First-principles data

Task: estimate the r2SCAN meta-GGA result for orthorhombic ZnBeSe2 (Pmn21).
Answer: largest longitudinal e 0.14 C/m², largest longitudinal d 1.4 pC/N, largest shear d 2.7 pC/N, size of hydrostatic d 0.1 pC/N, largest longitudinal g 18.1 mV m/N and largest thickness coupling k2 0.2 %

Q: What does r²SCAN+rVV10 and r²SCAN give for BaAu2GeSeS3 (P1)?
A: The largest longitudinal e is 0.12 C/m², the largest longitudinal d is 5.9 pC/N, the size of hydrostatic d is 1.3 pC/N, the largest longitudinal g is 51.2 mV m/N, the largest thickness coupling k2 is 0.3 % and the largest shear thickness coupling k2 is 1.6 %.

Q: What does r2SCAN meta-GGA give for cubic ZrFeIrAl (F-43m)?
A: The largest longitudinal e is 0.54 C/m², the largest longitudinal d is 2.2 pC/N, the largest shear d is 3.9 pC/N, the size of hydrostatic d is 0.0 pC/N, the largest longitudinal g is 5.7 mV m/N and the largest thickness coupling k2 is 0.2 %.

Q: What does r²SCAN+rVV10 and r²SCAN give for orthorhombic InAlS3 (Cmc21)?
A: The largest longitudinal e is 0.72 C/m², the largest longitudinal d is 10.4 pC/N, the largest shear d is 21.7 pC/N, the size of hydrostatic d is 4.3 pC/N, the largest longitudinal g is 87.7 mV m/N and the largest thickness coupling k2 is 3.8 %.

Task: estimate the r2SCAN meta-GGA result for α-ZnP2.
Answer: largest longitudinal e 0.00 C/m², largest longitudinal d 0.0 pC/N, largest shear d 0.2 pC/N, size of hydrostatic d 0.0 pC/N, largest longitudinal g 0.0 mV m/N and largest thickness coupling k2 0.0 %

Task: estimate the r²SCAN+rVV10 and r²SCAN result for monoclinic MgSnAsP (Cc).
Answer: largest longitudinal e 0.14 C/m², largest longitudinal d 2.0 pC/N, largest shear d 3.7 pC/N, size of hydrostatic d 0.3 pC/N, largest longitudinal g 19.6 mV m/N and largest thickness coupling k2 0.2 %

Task: estimate the r2SCAN meta-GGA result for cubic Cu3VSe4 (P-43m).
Answer: largest longitudinal e 0.15 C/m², largest longitudinal d 3.7 pC/N, largest shear d 6.5 pC/N, size of hydrostatic d 0.0 pC/N, largest longitudinal g 51.0 mV m/N and largest thickness coupling k2 0.5 %

Task: estimate the r2SCAN meta-GGA result for tetragonal La2Ag2O2SeS (P4mm).
Answer: largest longitudinal e 0.19 C/m², largest longitudinal d 2.6 pC/N, largest shear d 6.2 pC/N, size of hydrostatic d 0.8 pC/N, largest longitudinal g 12.5 mV m/N and largest thickness coupling k2 0.1 %

Q: What does r²SCAN+U and HSE06 give for monoclinic TiV3O8 (Cc)?
A: The largest longitudinal e is 0.44 C/m², the largest longitudinal d is 2.9 pC/N, the largest shear d is 4.0 pC/N, the size of hydrostatic d is 1.1 pC/N, the largest longitudinal g is 16.1 mV m/N and the largest thickness coupling k2 is 0.4 %.

Q: What does r2SCAN meta-GGA give for SrZn(AsO4)(OH) (P212121)?
A: The largest longitudinal e is 0.20 C/m², the largest longitudinal d is 2.7 pC/N, the largest shear d is 7.7 pC/N, the size of hydrostatic d is 0.0 pC/N, the largest longitudinal g is 30.5 mV m/N and the largest thickness coupling k2 is 0.3 %.

Task: estimate the r²SCAN+rVV10 and r²SCAN result for orthorhombic C2H6N4O4PRb (Fdd2).
Answer: largest longitudinal e 0.11 C/m², largest longitudinal d 3.7 pC/N, largest shear d 6.0 pC/N, size of hydrostatic d 2.5 pC/N, largest longitudinal g 92.9 mV m/N and largest thickness coupling k2 0.8 %

Q: What does r2SCAN meta-GGA give for orthorhombic Sr2ZnSnO5 (Cmc21)?
A: The largest longitudinal e is 1.68 C/m², the largest longitudinal d is 30.7 pC/N, the largest shear d is 29.9 pC/N, the size of hydrostatic d is 24.4 pC/N, the largest longitudinal g is 183 mV m/N and the largest thickness coupling k2 is 25.5 %.

Task: estimate the r²SCAN and HSE06 result for trigonal SrIrTeO6 (P312).
Answer: largest longitudinal e 0.10 C/m², largest longitudinal d 1.3 pC/N, largest shear d 3.0 pC/N, size of hydrostatic d 0.0 pC/N, largest longitudinal g 13.6 mV m/N and largest thickness coupling k2 0.1 %

Q: What does r2SCAN meta-GGA give for cubic Cu6ZrWS8 (F-43m)?
A: The largest longitudinal e is 0.14 C/m², the largest longitudinal d is 3.6 pC/N, the largest shear d is 6.3 pC/N, the size of hydrostatic d is 0.0 pC/N, the largest longitudinal g is 61.1 mV m/N and the largest thickness coupling k2 is 0.5 %.

Task: estimate the r²SCAN+rVV10 and r²SCAN result for CAs2O5 (P1).
Answer: largest longitudinal e 0.80 C/m², largest longitudinal d 28.6 pC/N, largest shear d 50.3 pC/N, size of hydrostatic d 20.7 pC/N, largest longitudinal g 448 mV m/N and largest thickness coupling k2 24.3 %

Task: estimate the r²SCAN+rVV10 and r²SCAN result for CdIn2Se4 (P-42m).
Answer: largest longitudinal e 0.31 C/m², largest longitudinal d 6.2 pC/N, largest shear d 11.5 pC/N, size of hydrostatic d 0.0 pC/N, largest longitudinal g 65.7 mV m/N and largest thickness coupling k2 1.5 %